Q: What does rev-vdW-DF2 give for the reaction Sc(Me-amd)Cp2* → Sc(cyclo[CCHCHCHCH])(Me-amd)(Cp)* + H* on Al/Sc-terminated Al3Sc(111) precovered with 10.3 Sc per nm² (2.03 nm² cell, Me-amd: N,N'-dimethylacetamidinate) (remark: this method missed its lab check on clean surfaces' barriers; the barrier may be far too high, as the path may not begin at the reactant's lowest pose; the surface itself rearranges; the program warned about an electronic state; the barrier may be far too high, as the top wasn't joined to the reactant; no saddle, as the path falls straight to the products)?
A: The apparent barrier along the proposed path, referenced to the gas-phase reactant is -3.82 eV.

Q: What does optB88-vdW//rev-vdW-DF2 give for the reaction AlH3(N(CH3)3)* → AlH3* + N(CH3)3* on Al-terminated θ-CuAl2(001) precovered with 6.2 I per nm² (cell cross-section 1.46 nm^2) (remark: the same calculation in rev-vdW-DF2 missed its lab check on clean surfaces' barriers; the surface itself rearranges; any barrier to entering the layer is left out; no saddle, and the path may rise further)?
A: The apparent barrier along the proposed path, referenced to the gas-phase reactant is -0.05 eV.

Q: What does RPBE//rev-vdW-DF2 give for the reaction Al(C2H5)3* → Al(C2H5)2* + C2H5* on Al/Ir-terminated IrAl(110) precovered with 15.6 Ir per nm² (1.02 nm² cell) (remark: no saddle, as the path falls straight to the products)?
A: The apparent barrier along the proposed path, referenced to the gas-phase reactant is -1.38 eV.

Task: estimate the optB88-vdW//rev-vdW-DF2 result for the reaction Ru(acac)3* → Ru(acac)2* + acac* on Al-terminated RuAl(100) precovered with 1.9 CH3CH(CH2)CH3 per nm² (1.61 nm² cell, acac: acetylacetonate) (remark: the same calculation in rev-vdW-DF2 missed its lab check on clean surfaces' barriers; a lower path may have been missed; any barrier to entering the layer is left out; no saddle, and the path may rise further).
Answer: apparent barrier along the proposed path, referenced to the gas-phase reactant -3.34 eV

Q: What does r²SCAN+rVV10//rev-vdW-DF2 give for the MoO2Cl2* → MoOCl2* + O* step on Si-terminated Mo3Si(110) at a CH3 precoverage of 7.4 nm⁻² (cell cross-section 1.35 nm^2) (remark: the same calculation in rev-vdW-DF2 missed its lab check on clean surfaces' barriers; the layer has a lower arrangement that the search missed; the barrier may be far too high, as the path may not begin at the reactant's lowest pose; the layer rearranges into a higher form than its reference, and a lower one may exist; the barrier may be far too high, as the top wasn't joined to the reactant; no saddle, as the path falls straight to the products)?
A: The apparent barrier along the proposed path, referenced to the gas-phase reactant is -0.86 eV.